InGaZnO<sub>4</sub> (amorphous, low density, 4.75 g/cm³), Ga atom (bonded to 5 O; 2.51 Å from the defect) at interstitial H (charge +1; as a hydroxyl; nearest metals Ga at 2.5 Å, In at 2.8 Å, In at 2.9 Å, In at 3.0 Å and In at 3.0 Å)
functional: HSE06 on r²SCAN geometries
remark: such values missed their lab check; a learned potential made the glass; includes a lasting rearrangement of the glass
quadrupole coupling C_Q of ⁷¹Ga: -11.4 MHz